rocksalt cadmium sulfide in Fm-3m was studied in PET-OMAD-S (machine-learned potential), where its isotropic shear modulus μ (Hill approximation) equals 35.86 GPa, its E_VRH equals 93.14 GPa, its ΔE relative to the WZ phase equals 88.53 meV per atom, its Voigt-Reuss-Hill Poisson ratio ν_VRH equals 0.299, its polycrystalline longitudinal sound velocity equals 4.532 km s⁻¹ and its shear sound speed (polycrystalline) equals 2.429 km s⁻¹. When CdS (P63mc) is measured, the shear modulus is 15 GPa, the Poisson's ratio is 0.38, the longitudinal speed of sound is 4.5 km/s (300 K) and the transverse speed of sound is 1.8 km/s (300 K). When CdS (hexagonal, P63mc) is measured, the Young's modulus is 42 GPa (polycrystal, 293 K).

Within PET-OMAD-S (machine-learned potential), Cd2ZnS3 in Imm2 is found to have an isotropic shear modulus μ (Hill approximation) of 21.71 GPa, an E_VRH of 58.56 GPa, a Voigt-Reuss-Hill Poisson ratio ν_VRH of 0.349, a polycrystalline longitudinal sound velocity of 4.459 km s⁻¹, a shear sound speed (polycrystalline) of 2.149 km s⁻¹ and a Debye temperature ΘD from the average sound velocity of 253.8 K.

Within PET-OMAD-S (machine-learned potential), YAu2Sn in Fm-3m is found to have an isotropic shear modulus μ (Hill approximation) of 14.92 GPa, an E_VRH of 42.54 GPa, an elastic stiffness c11 of 100.0 GPa, an elastic stiffness c12 of 93.82 GPa, an elastic stiffness c44 of 36.17 GPa and a Voigt-Reuss-Hill Poisson ratio ν_VRH of 0.426.

ordered ZnTe0.75Se0.25 in P-43m was studied in PET-OMAD-S (machine-learned potential), where its isotropic shear modulus μ (Hill approximation) equals 23.82 GPa, its E_VRH equals 61.90 GPa, its highest zone-center phonon frequency of the computed cell equals 190.6 cm^-1, its enthalpy of mixing ΔH_mix from the F-43m end members ZnSe and ZnTe equals 15.88 meV per atom, its Voigt-Reuss-Hill Poisson ratio ν_VRH equals 0.300 and its polycrystalline longitudinal sound velocity equals 3.838 km s⁻¹.

B3 magnesium selenide was studied in PET-OMAD-S (machine-learned potential), where its isotropic shear modulus μ (Hill approximation) equals 11.07 GPa, its E_VRH equals 30.66 GPa, its elastic stiffness c11 equals 52.20 GPa, its elastic stiffness c12 equals 40.24 GPa, its elastic stiffness c44 equals 16.71 GPa and its highest zone-center phonon frequency of the computed cell equals 301.3 cm^-1.

B3 beryllium sulfide was studied in GGA-PBEsol, where its isotropic shear modulus μ (Hill approximation) equals 66.16 GPa, its E_VRH equals 161.8 GPa, its elastic stiffness c11 equals 160.3 GPa, its elastic stiffness c12 equals 65.71 GPa and its elastic stiffness c44 equals 82.84 GPa.

Within MACE-MPA-0 (machine-learned potential), ZnTeO4 in P2/c is found to have an isotropic shear modulus μ (Hill approximation) of 52.32 GPa, an E_VRH of 136.4 GPa, a Voigt-Reuss-Hill Poisson ratio ν_VRH of 0.303, a polycrystalline longitudinal sound velocity of 5.530 km s⁻¹, a shear sound speed (polycrystalline) of 2.938 km s⁻¹ and a Debye temperature ΘD from the average sound velocity of 430.1 K.

zinc silicon nitride in R3m (-1.5% biaxial strain in the (0001) plane) was studied in GGA-PBEsol, where its isotropic shear modulus μ (Hill approximation) equals 95.19 GPa, its E_VRH equals 247.0 GPa, its elastic stiffness c11 equals 361.5 GPa, its elastic stiffness c12 equals 136.6 GPa and its elastic stiffness c13 equals 108.1 GPa.